Simulation summary

Q: What does DFT-PBEsol give for the (110) surface of beta-PbO2 (space group P42/mnm) (14.1 Å film)?
A: The E$_{vac}$ − E$_{F}$ is 7.46 eV.

Task: estimate the HSE06+D3(BJ) result for a sheet of HfTiSnS6 (space group R3) (1 layer).
Answer: electron band mass 0.51 m_e